Computed values

## SiOC(CH3)(CHC(CH3)(O)) adsorbed on the Rh(211) surface
optB88-vdW//rev-vdW-DF2 results
remark: the same calculation in rev-vdW-DF2 missed its lab check
E_f (vs. CH4(g), H2O(g), SiH4(g), H2(g)): 0.88 eV

## CH3CH2CH2CH adsorbed on the Al-terminated RuAl(100) surface
rev-vdW-DF2 results
remark: this method missed its lab check
formation energy relative to CH4(g) and H2(g): 2.88 eV

## chlorine interstitial (Cl_i) in amorphous In-Ga oxide with In:Ga = 1:5, relative to ½Cl2 with EF at the conduction band minimum, for a site whose q = -1 configuration is chloride, Cl bridging two Ga atoms at 2.33 and 2.67 Å
r2SCAN results
remark: a learned potential made the glass; not checked against measurements; one site in one model
formation energy of the defect in the -1 charge state: -1.22 eV

## cyclic CH(SiCl)CHCHCHCH adsorbed on Si-terminated CoSi2(111)
optB88-vdW//rev-vdW-DF2 results
remark: the same calculation in rev-vdW-DF2 missed its lab check
E_f (vs. HCl(g), SiH4(g), CH4(g), H2(g)): 3.95 eV